Simulation summary

1. RbSbS₂ (space group P-1, No. 2): MACE-MPA-0 (machine-learned potential) formation energy from the elements -0.74 eV atom⁻¹
2. MgNb₂Ir₂ (space group P4/mbm, No. 127): OFR2 (remark: doubtful: it includes the strain energy of another functional's geometry) formation energy from the elements -0.42 eV atom⁻¹
3. Sc₄P₃S (space group Cmmm, No. 65): PBEsol formation energy from the elements -1.73 eV atom⁻¹
4. LaGaSbBi (space group C222₁, No. 20): r2SCAN+SOC (remark: doubtful: it includes the strain energy of another functional's geometry) formation energy from the elements -0.76 eV atom⁻¹
5. SbNbSe₄ (space group C2/m, No. 12): rev-vdW-DF2 formation energy from the elements -0.49 eV atom⁻¹
6. Ti3SiO (space group Cmcm): PBEsol formation energy from the elements -1.59 eV atom⁻¹
7. HfZrTaSe₆ (space group R3, No. 146): rev-vdW-DF2 formation energy from the elements -1.15 eV atom⁻¹
8. ordered Ba₀.₅Sr₀.₅NiPb₃ (space group Amm2, No. 38): PBEsol formation energy from the elements -0.29 eV atom⁻¹
9. TiPtPdAu (space group I-4m2, No. 119): PET-OMat-S (machine-learned potential) formation energy from the elements -0.65 eV atom⁻¹
10. Co₃Cu (space group Pmmn, No. 59): LDA (remark: doubtful: it includes the strain energy of another functional's geometry) formation energy from the elements 0.15 eV atom⁻¹
11. Sc₈As₄S₃ (space group C2/m, No. 12): HSE06 (remark: doubtful: it includes the strain energy of another functional's geometry) formation energy from the elements -1.67 eV atom⁻¹
12. CaPtAl₂ (space group R3m, No. 160): PBEsol formation energy from the elements -0.76 eV atom⁻¹